Calculated properties

Formula, Symmetry, System, Method, Remark, Surface energy [J/m2]
Zr4CoPd4Sn4, P-43m, (111) surface, DFT-r2SCAN, -, 1.67
GaTi4N3, P63/mmc, (20-21) surface, DFT-r2SCAN, -, 2.28
ruthenium phosphide Ru2P, Fm-3m, (331) facet, DFT-r2SCAN, -, 1.90
potassium niobium molybdenum oxide KNbMoO6, P41, (210) facet, r²SCAN+rVV10, perhaps lowered by a distortion, 0.66
AcFeNi2 intermetallic, R-3m, (10-17) facet, DFT-PBEsol, -, 1.54
D019 TiCo3, P63/mmc, (10-10) surface, DFT-r2SCAN, -, 2.27
Ti4VNi2Cu intermetallic, P4/mmm, (210) facet, DFT-r2SCAN, -, 2.12
Rb3Hg2 intermetallic, Immm, (112) facet, DFT-r2SCAN, perhaps lowered by a distortion, 0.13
lanthanum gadolinium oxide La4GdO7, R-3m, (01-18) facet, DFT-r2SCAN, -, 0.61
PtAs2O6(0001) slab, P-31m, -, DFT-r2SCAN, may be polar, 1.27
MgSc2NbO5N(110) slab, P1, -, DFT-r2SCAN, -, 1.45
sodium scandium telluride NaScTe2, P-3m1, (01-13) facet, r²SCAN+rVV10, -, 0.52
lutetium technetium nitride LuTcN3, Pnma, (012) facet, DFT-r2SCAN, perhaps lowered by a distortion, 0.97
tungsten beryllium carbide W2Be2C3, P63/mmc, (0001) facet, DFT-r2SCAN, -, 1.41
TiNbFe4Sn2 intermetallic, P4/mmm, (112) facet, DFT-r2SCAN, -, 1.70
Hf3O, R-3c, (10-11) surface, DFT-r2SCAN, -, 2.24